When scandium-doped wurtzite AlN (20.8% of cation sites) (zero stress, single Al<sub>38</sub>Sc<sub>10</sub>N<sub>48</sub> SQS, homogeneous polarization switching via the nonpolar h-BN-like phase) is calculated with DFT-LDA (remark: not checked against measurements), the switching barrier E<sub>b</sub> is 100.5 meV per formula unit and the energy difference between the reversed and initial states at fixed dopant positions is 2.0 meV per formula unit.

We ran DFT (PBEsol) on vacancy-compensated La-doped Pca2₁ ZrO<sub>2</sub> (La on 6.25% of cation sites, vacancies on 1.56% of O sites) with the dopants filling adjacent cation planes normal to b in turn (homogeneous switching via polar/spacer layer exchange, stress-free Zr<sub>30</sub>La<sub>2</sub>O<sub>63</sub> cell) (remark: not checked against measurements) and found that its switching barrier E<sub>b</sub> is 39.2 meV per formula unit, its energy difference between the reversed and initial states at fixed dopant positions is 15.0 meV per formula unit and its half of the polarisation reversal 2P_s along the c-axis is 46.4 μC/cm2.

We ran DFT-LDA on Ga-doped polar orthorhombic Hf<sub>0.5</sub>Zr<sub>0.5</sub>O<sub>2</sub> (Pca2₁) with Ga on 6.25% of cation sites and charge-compensating vacancies on 1.56% of O sites ((001) thin film, in-plane biaxial strain 0%, one Hf<sub>15</sub>Zr<sub>15</sub>Ga<sub>2</sub>O<sub>63</sub> quasirandom supercell, homogeneous ferroelectric switching along the polar/spacer layer-exchange path) (remark: not checked against measurements) and found that its switching barrier E<sub>b</sub> is 41.6 meV per formula unit, its energy difference between the reversed and initial states at fixed dopant positions is 23.8 meV per formula unit and its half of the polarisation reversal 2P_s along the c-axis is 48.4 μC/cm2.

When Ba-doped polar orthorhombic HfO<sub>2</sub> (Pca2₁) with Ba on 3.12% of cation sites and charge-compensating vacancies on 1.56% of O sites (zero stress, single Hf<sub>31</sub>BaO<sub>63</sub> SQS cell, homogeneous polarization switching with polar and spacer layers interchanged) is calculated with DFT (PBEsol) (remark: not checked against measurements; another path to the same state is lower), the switching barrier E<sub>b</sub> is 93.8 meV per formula unit.

When polar orthorhombic Hf<sub>0.5</sub>Zr<sub>0.5</sub>O<sub>2</sub> (space group Pca2_1) with 6.25% of the cations replaced by Lu and 6.25% by Ta (zero stress, single Hf<sub>14</sub>Zr<sub>14</sub>Lu<sub>2</sub>Ta<sub>2</sub>O<sub>64</sub> SQS, homogeneous polarization switching via the tetragonal phase) is calculated with DFT-LDA (remark: not checked against measurements), the switching barrier E<sub>b</sub> is 52.1 meV per formula unit, the energy difference between the reversed and initial states at fixed dopant positions is -3.0 meV per formula unit and the half of the polarisation reversal 2P_s along the c-axis is 56.5 μC/cm2.

When Cd-doped polar orthorhombic ZrO<sub>2</sub> (Pca2₁) with Cd on 3.12% of cation sites and charge-compensating vacancies on 1.56% of O sites (fully relaxed, one Zr<sub>31</sub>CdO<sub>63</sub> SQS, uniform shift-across (SA) switching path through Pbcm, O passing through the cation planes) is calculated with DFT (r2SCAN) (remark: not checked against measurements), the switching barrier E<sub>b</sub> is 141.3 meV per formula unit, the energy difference between the reversed and initial states at fixed dopant positions is 0.0 meV per formula unit and the half of the polarisation reversal 2P_s along the c-axis is 66.0 μC/cm2.

When polar orthorhombic (Pca21) HfO2 ((101) film at -2% biaxial strain, uniform polarization reversal through the tetragonal structure) is calculated with r2SCAN+rVV10 (remark: not checked against measurements), the switching barrier E<sub>b</sub> is 86.3 meV per formula unit, the half of the polarisation reversal 2P_s along the c-axis is 58.0 μC/cm2 and the spontaneous polarization P<sub>s</sub> perpendicular to the film plane is 42.5 μC/cm2.

When polar orthorhombic HfO<sub>2</sub> (space group Pca2_1) with 6.25% of the cations replaced by Lu and 6.25% by Nb (fully relaxed, one Hf<sub>28</sub>Lu<sub>2</sub>Nb<sub>2</sub>O<sub>64</sub> SQS, uniform shift-across (SA) switching path through Pbcm, O passing through the cation planes) is calculated with DFT-LDA (remark: not checked against measurements), the switching barrier E<sub>b</sub> is 158.1 meV per formula unit, the energy difference between the reversed and initial states at fixed dopant positions is 0.6 meV per formula unit and the half of the polarisation reversal 2P_s along the c-axis is 67.0 μC/cm2.

When scandium-doped wurtzite AlN (33.3% of cation sites) ((0001) film, ε<sub>xx</sub> = ε<sub>yy</sub> = -2%, single SQS cell (Al<sub>32</sub>Sc<sub>16</sub>N<sub>48</sub>), lowest unconstrained switching pathway found, 48 f.u. switched) is calculated with HSE06 on r2SCAN+rVV10 geometries (remark: not checked against measurements), the switching barrier E<sub>b</sub> is 63.3 meV per formula unit.

When AlN (wurtzite), Mg content 4.17% and Sn content 4.17% of cation sites (σ = 0, Al<sub>44</sub>Mg<sub>2</sub>Sn<sub>2</sub>N<sub>48</sub> SQS (one configuration), lowest path found for P reversal of 48 f.u., no constraint on the path) is calculated with HSE06 on r2SCAN+rVV10 geometries (remark: not checked against measurements), the switching barrier E<sub>b</sub> is 83.7 meV per formula unit.

We ran DFT (r2SCAN) on Ce-doped o-ZrO<sub>2</sub> (Pca2₁) at 6.25% of the cation sites, with the dopants layered in successive adjacent cation planes perpendicular to b (Zr<sub>30</sub>Ce<sub>2</sub>O<sub>64</sub> cell at zero stress, coherent polarization reversal via the tetragonal structure) (remark: not checked against measurements) and found that its switching barrier E<sub>b</sub> is 33.1 meV per formula unit, its energy difference between the reversed and initial states at fixed dopant positions is -0.1 meV per formula unit and its half of the polarisation reversal 2P_s along the c-axis is 49.1 μC/cm2.

When Pb-doped polar orthorhombic HfO<sub>2</sub> (Pca2₁) with Pb on 9.38% of cation sites and charge-compensating vacancies on 4.69% of O sites (zero stress, single Hf<sub>29</sub>Pb<sub>3</sub>O<sub>61</sub> SQS cell, homogeneous polarization switching with polar and spacer layers interchanged) is calculated with DFT (PBEsol) (remark: not checked against measurements), the switching barrier E<sub>b</sub> is 58.1 meV per formula unit, the energy difference between the reversed and initial states at fixed dopant positions is 46.7 meV per formula unit and the half of the polarisation reversal 2P_s along the c-axis is 42.7 μC/cm2.